DFT results

formula	symmetry	functional	remark	E_mix (ref. AgAuCl4 and AgAuBr4, both C2/c) [meV per atom]
AgAuBr3Cl	Cc	PBEsol+D3	doubtful: it includes the strain energy of another functional's geometry	6.024
AgAuBr2Cl2	P-1	PBEsol+D3	doubtful: it includes the strain energy of another functional's geometry	2.060